Computed values

r²SCAN+rVV10 on rescaled PBEsol geometries gives cleavage through a sheet of Ni on Fe sites in the (110) plane of iron [Im-3m, #229] (Ni areal density 4.55 nm⁻², i.e. 1 per 4 in-plane primitive cells, uncharged cell, interlayer spacing 1.97 Å at the cut) (remark: not checked against measurements) a relaxed work of separation (both faces together) of 5.54 J/m².
rev-vdW-DF2//r²SCAN+rVV10 gives the reaction [C6H6N]* + WF6 → F* + [C6H6N]WF5 at a full inhibitor layer of aniline (bound by aniline + OH* → C6H6N* + H2O; 4.5 per nm²), less one molecule per cell, on a-Al2O3 with an OH site density of 7.2 sites/nm² (1.11 nm² supercell) (remark: not checked against measurements; from a constrained structure, not a true saddle; one patch of a glass that a learned potential made; the slab has a lower form) a transition-state energy (relative to the separated reactants) of 0.86 eV and an activation barrier (from the adsorbed state) of 1.38 eV.